We ran DFT (PBEsol) on a (110)-oriented surface of Ge3 Ni2 Zr2 (space group No. 63) (t_film = 7.6 Å) and found that its average DOS within approximately ±0.2 eV of the Fermi level is 0.709 states/eV per atom. We ran MS-B86bl on a (100)-oriented surface of Ni2 Sn1 Y2 (space group No. 127) (t_film = 10.9 Å) and found that its average DOS within approximately ±0.2 eV of the Fermi level is 0.541 states/eV per atom. When a (010)-oriented surface of Nb1 P1 Ru1 (space group No. 62) (t_film = 5.6 Å) is calculated with DFT (r2SCAN), the average DOS within approximately ±0.2 eV of the Fermi level is 0.558 states/eV per atom. When a (10-10)-oriented surface of Al2 La1 Mg1 Pt2 (space group No. 164) (t_film = 11.4 Å) is calculated with DFT (r2SCAN), the average DOS within approximately ±0.2 eV of the Fermi level is 0.588 states/eV per atom. When Mo4 Ta1 W3 (space group No. 71) is calculated with hybrid DFT (HSE06), the average DOS within approximately ±0.2 eV of the Fermi level is 0.340 states/eV per atom. When a (11-20)-oriented surface of Au1 C2 In1 Ti4 (space group No. 187) (t_film = 7.7 Å) is calculated with HSE03, the average DOS within approximately ±0.2 eV of the Fermi level is 0.540 states/eV per atom. We ran hybrid DFT (HSE06) on a (11-20)-oriented surface of Hf1 Mg1 Sn2 (space group No. 166) (t_film = 8.3 Å) and found that its average DOS within approximately ±0.2 eV of the Fermi level is 0.399 states/eV per atom. We ran DFT (PBEsol) on the (110) surface of ZrRhCuIn (space group F-43m) (11.3 Å film) and found that its average DOS within approximately ±0.2 eV of the Fermi level is 0.677 states/eV per atom. We ran DFT (r2SCAN) on a (0001)-oriented surface of Co2 Si3 (space group No. 164) (t_film = 4.6 Å) (remark: doubtful: a missing or small moment may come from starting with too little spin, or none) and found that its average DOS within approximately ±0.2 eV of the Fermi level is 0.672 states/eV per atom. When a (100)-oriented surface of C2 Ni1 Sc1 (space group No. 129) (t_film = 8.3 Å) is calculated with r²SCAN+rVV10, the average DOS within approximately ±0.2 eV of the Fermi level is 0.448 states/eV per atom. When omega-phase Ti is calculated with r²SCAN+rVV10, the average DOS within approximately ±0.2 eV of the Fermi level is 0.832 states/eV per atom and the average electron speed at the Fermi level is 2.265 10⁵ m/s. We ran DFT-LDA on a (110)-oriented surface of Ga1 Mg1 Ru1 (space group No. 107) (t_film = 11.2 Å) and found that its average DOS within approximately ±0.2 eV of the Fermi level is 0.649 states/eV per atom. We ran r²SCAN+SOC on Nb1 Pd1 (space group No. 12) and found that its average DOS within approximately ±0.2 eV of the Fermi level is 0.717 states/eV per atom and its average electron speed at the Fermi level is 4.234 10⁵ m/s. When a (0001)-oriented surface of Rh3 Ta1 (space group No. 194) (t_film = 11.0 Å) is calculated with DFT (r2SCAN), the average DOS within approximately ±0.2 eV of the Fermi level is 1.140 states/eV per atom. When the (10-11) surface of CoNi (space group P-3m1) (4.1 Å film) is calculated with DFT (r2SCAN), the average DOS within approximately ±0.2 eV of the Fermi level is 1.018 states/eV per atom, the spin polarisation of the electronic states near the Fermi level is -72.18 % and the highest spin moment of any atom is 2.071 Bohr magnetons. We ran DFT (PBEsol) on the (11-20) surface of Mn3N (space group P-6m2) (7.7 Å film) (remark: doubtful) and found that its average DOS within approximately ±0.2 eV of the Fermi level is 0.827 states/eV per atom, its spin polarisation of the electronic states near the Fermi level is 8.72 % and its highest spin moment of any atom is 2.733 Bohr magnetons. When La2 Mg3 Sr1 (space group No. 123) is calculated with DFT (r2SCAN), the average DOS within approximately ±0.2 eV of the Fermi level is 0.837 states/eV per atom. We ran r²SCAN+D3(BJ) on Al1 Ca1 Ga2 Pd4 (space group No. 166) and found that its average DOS within approximately ±0.2 eV of the Fermi level is 0.374 states/eV per atom. We ran BEEF-vdW on Al3 Ca3 Ge2 Zn1 (space group No. 189) and found that its average DOS within approximately ±0.2 eV of the Fermi level is 0.339 states/eV per atom. When a (0001)-oriented slab of Sn2 V1 (approximately 7 Å thick, with Ge on the outermost Sn sites) is calculated with DFT (PBEsol), the average DOS within approximately ±0.2 eV of the Fermi level is 1.131 states/eV per atom, the spin polarisation of the electronic states near the Fermi level is 31.50 % and the highest spin moment of any atom is 2.198 Bohr magnetons. When Hf2 N4 Zr3 (space group No. 164) is calculated with BEEF-vdW, the average DOS within approximately ±0.2 eV of the Fermi level is 0.490 states/eV per atom. When a (001)-oriented surface of O6 Si2 W1 (space group No. 15) (t_film = 4.8 Å) is calculated with DFT (PBEsol), the average DOS within approximately ±0.2 eV of the Fermi level is 0.341 states/eV per atom. When a (110)-oriented surface of C1 Hf1 N2 Zr2 (space group No. 139) (t_film = 6.9 Å) is calculated with hybrid DFT (HSE06), the average DOS within approximately ±0.2 eV of the Fermi level is 0.179 states/eV per atom. When a (110)-oriented surface of N2 Sc1 Zr1 (space group No. 123) (t_film = 11.3 Å) is calculated with DFT (r2SCAN), the average DOS within approximately ±0.2 eV of the Fermi level is 0.276 states/eV per atom.